| Compound | Space group | Case | Functional | Result |
|---|---|---|---|---|
| CoGaRhO4 | P4_122 | calculated at 300 K | r2SCAN+U | percentage ratio of third-order to harmonic forces under classical thermal sampling 14; four-phonon percentage of the total scattering rate of heat-carrying phonons 3; percentage contribution of tunneling to thermal conductivity 1 |
| LiSrN | P4_2/mmc | - | r2SCAN meta-GGA | highest polar longitudinal optical phonon frequency 647 cm^-1 |